First-principles data

SnSi5Ge6 (P-4m2) / LAK (remark: doubtful: it includes the strain energy of another functional's geometry) / formation enthalpy 0.07 eV per atom